First-principles data

HSE06 on r2SCAN geometries predicts that cubic BN (F-43m) with Be on 1.56% of the B sites (1.3×10²¹ cm⁻³) (periodic array of neutral dopants, at the undoped r2SCAN lattice, no spin-orbit coupling) (remark: this method missed its lab check) has an optical effective mass of holes m*_opt of 0.726 m0 and an unscreened free-carrier plasma energy of 1.59 eV.

PBEsol ΔSCF on HSE06 geometries predicts that an O atom (bonded to 1 O at 1.44 Å, 1 In at 2.13 Å and 1 Hf at 2.34 Å; bonded to the added In; 1.3 Å into the amorphous HfO2 from the interface) at In on Hf's site (charge +1; 0.6 Å into the amorphous HfO2 from the interface) in a stack of amorphous HfO2 on amorphous InGaZn4O7 (remark: atoms' shifts narrowly missed their lab check; one small model of the interface; includes a wider rearrangement of the stack) has an O 1s chemical shift relative to the same atom in the absence of the defect of 2.71 eV, a contribution of initial-state effects to the oxygen 1s XPS shift compared with the same atom without the defect of 2.72 eV and a final-state term of ΔE_B(O 1s) relative to the same atom in the defect-free model of -0.01 eV.

harmonic transition-state theory on RPBE//rev-vdW-DF2 predicts that the elementary step Si3H8(ads) + Cl(ads) → SiH3SiH2SiH2(ads) + HCl(ads) on Si-terminated Mo3Si(110) at a precoverage of 8.9 Cl nm⁻² (lateral cell area: 1.35 nm²) (remark: the surface itself rearranges; the layer rearranges into a higher form than its reference, and a lower one may exist; an adsorbed state may be short-lived; the barrier may be too high, as the path starts above the reactants' lowest state) has a log10 of the reverse rate constant in s⁻¹ at 300 °C, per site at unit coverages of -29.2.

RPBE predicts that diffusion of Ti along the (11-23)[1-100] symmetric tilt GB in hcp Ru (remark: the same calculation in r2SCAN missed its lab check) has an activation energy Q for diffusion parallel to [1-100], incl. any defect formation of 2.46 eV.

ωB97M-V//ωB97X-D3(BJ) gives the gas-phase dissociative ionization e⁻ + NbCl5(thf) → NbCl5⁺ + THF + 2 e⁻ (thf: tetrahydrofuran) (remark: not checked against measurements) a thermochemical threshold at 0 K of 11.21 eV.

HSE06 gives a B interstitial defect (B_i) in B1 lead monosulfide (remark: a lower state may be missing; a further charge may be stable; this method missed its lab check) a q_max (stable charge states) of 3 e and a minimum stable charge state of 0.00 e.

TASK on r2SCAN geometries gives crystalline silicon (Fd-3m) with 7.7×10²⁰ cm⁻³ of zinc impurities occupying 1.56% of the lattice sites (neutral dopants arranged periodically, fixed undoped r2SCAN cell, without spin-orbit interaction) (remark: the same calculation in HSE06 missed its lab check; the band is ill-defined at some k-points; the mass is rough, as the band is strongly mixed) an optical effective mass of holes m*_opt of 0.398 m0 and an unscreened free-carrier plasma energy of 2.32 eV.

harmonic transition-state theory on r2SCAN+rVV10//rev-vdW-DF2 predicts that the reaction Si2H6* → 2 SiH3* on Si-terminated TaSi2(10-12) precovered with 6.5 I per nm² (1.53 nm² cell) (remark: the same calculation in rev-vdW-DF2 missed its lab check on clean surfaces' barriers; the surface itself rearranges; the layer rearranges into a higher form than its reference, and a lower one may exist; an adsorbed state may be short-lived; the search may have missed a lower arrangement of the layer; no saddle, and the path may rise further) has a log10 of the reverse rate constant in s⁻¹ at 300 °C, per site at unit coverages of 9.8.